Crystal	Method	Remark	Result
F-43m aluminum antimonide (110) grown on I-42d silver gallium telluride (110)	r²SCAN+rVV10 with dielectric-dependent hybrid r²SCAN band edges	not checked against measurements	valence band offset of AlSb with respect to AgGaTe2 0.14 eV; conduction band offset of AlSb with respect to AgGaTe2 0.66 eV
Lu5Si3/silicon(001) Schottky contact, with interfacial Ba	r2SCAN	-	interfacial energy σ 0.84 J m⁻²
TiSi-terminated pentatitanium trisilicide (0001) with a potassium(110) overlayer	r²SCAN+rVV10	-	reversible work per unit area to separate the interface into two free surfaces 0.92 J m⁻²; work of adhesion Wad (at most 2γ_metal) 0.26 J m⁻²; θc 0 degrees; interface distance d_int 2.65 Å
Sc(0001) on AlF3(11−20) (rhombohedral trifluoride structure)	r²SCAN+rVV10	the interface didn't stay intact	interface distance d_int 1.01 Å
Zn on c-BN(001)	r²SCAN with HSE06 band edges	this method failed its lab check	n-type barrier height 3.62 eV; p-type barrier height 2.16 eV
Pm-3m PrHg(110)/R-3m antimony(0001) interface	r²SCAN+rVV10	-	work per unit area to separate the interface into two free surfaces 1.16 J m⁻²; minimum distance across the interface d_min 2.86 Å; contact potential -0.87 eV
lithium chloride (001) with an iridium(111) overlayer	r²SCAN+rVV10 with HSE06 band edges	-	n-type barrier height 4.49 eV
largely disordered AlHf deposited on a-HfO2, interfacial oxygen 7 nm⁻²	r2SCAN	a learned potential made the glass; this method failed its lab check	EWF 3.587 eV